Si(110)/SiO₂ interface (model A, +5.2% strain) with C hopping along the O–Si⁴⁺–O segment around site 8 (Si–O–Si bond angles: 129°, 153°)
functional: HSE06
energy change in the hop: -0.718 eV
migration barrier: 1.89 eV

a Σ13(510) grain boundary in Mo with C in hole 1 and C in hole 3
functional: PET-MAD (a learned potential)
segregation energy per defect: -1.40 eV
boundary energy: -0.0896 J/m²
excess volume: 0.426 Å

P-doped a-Ti₀.₅₀(Si,Ge)0.50/Si₀.₅Ge₀.₅ contact (sample 2, dopant on Ge site 1 in plane 2, with 2 Ge and 2 Si neighbors)
functional: r²SCAN
volume added by the dopant: -1.24 Å³
energy left once the dopant is taken out: 0.00013 eV
volume change left once the dopant is taken out, in size: 0.038 Å³

Ru (101̄2) GB with C at both interstitial site 1 and the small-volume substitutional site
functional: PET-MAD (a learned potential)
segregation energy per defect: -0.68 eV
excess volume: 0.624 Å

a (11-21) grain boundary in Ru with S in hole 1 and S in hole 2 and S for its roomy atom and S for its tight atom
functional: r²SCAN (VASP, on a learned potential's structure, mesh ang: 32)
segregation energy per defect: -1.90 eV
boundary energy: -4.78 J/m²

O adsorbed on an Al/Re/Al(111) sandwich structure strained by -4.9%
functional: PET-MAD (a learned potential)
O adsorption energy at 1/4 ML: -5.48 eV
O adsorption energy from 1/4 to 1/2 ML: -5.19 eV
O adsorption energy from 1/2 to 1 ML: -6.03 eV
upright O vibration at 1/4 ML: 431 cm⁻¹

O–Si⁴⁺–S migration path for arsenic at the Si(110)–SiO₂ boundary (S in place of O, model E, site 25, θ(Si–O–Si) = 157° and 138°) with +1.5% applied strain
functional: PET-MAD (a learned potential)
formation energy relative to the atom in crystalline Si: 3.38 eV
energy change in the hop: -0.666 eV

Σ17(223) grain boundary in Cu with Si in hole 1 and Si in hole 2 and its roomy atom taken out
functional: r²SCAN (our DFT code, relaxing)
segregation energy per defect: -0.38 eV
boundary energy: 0.73 J/m²
excess volume: 1.05 Å
specific resistance: 0.4906 fΩ m²

In substituting for Si in atomic layer 2 of the interface between amorphous Mo₀.₃₃Si₀.₆₇ and Si (site 4, coordinated by 1 Mo and 2 Si, sample 1)
functional: r²SCAN (VASP, relaxed, spin orbit: False)
segregation energy from the bulk: -1.49 eV
shift of the electron barrier: -0.0507 eV
volume added by the dopant: 7.16 Å³

a Σ11(113) grain boundary in Cu with its roomy atom taken out
functional: PET-MAD (a learned potential)
segregation energy per defect: -1.19 eV
boundary energy: 0.341 J/m²
excess volume: 0.152 Å

interstitial Sn in the amorphous film of an a-Ti₀.₃₃Si₀.₆₇/Si contact (site 2, 2 Ti and 6 Si neighbors, sample 3)
functional: PET-MAD (a learned potential, unrelaxed)
segregation energy from the bulk: 1.01 eV

sample 25 of the contact of amorphous Ti₀.₅₀Si₀.₅₀ on silicon with Si replaced by Sb at plane 1, site 1 (4 Si neighbours)
functional: PET-MAD (a learned potential, unrelaxed)
segregation energy from the bulk: 0.274 eV